Simulation summary

Q: What does r2SCAN+rVV10 give for the band of the O-H stretch of OH bonded to Ga (one mode per cell) at the reacting site after the step O-AlCl2* + H2O → O-AlCl(OH)* + HCl (earlier: AlCl3 monomer binds at O-H and loses Cl as HCl) on InGaZnO4 (amorphous, surface OH: 6.9 nm⁻²) (1.2 nm² per periodic cell) (remark: one small patch, and a learned potential made the glass; the product may have lower forms)?
A: The mean length of the stretching bonds is 0.962 Å.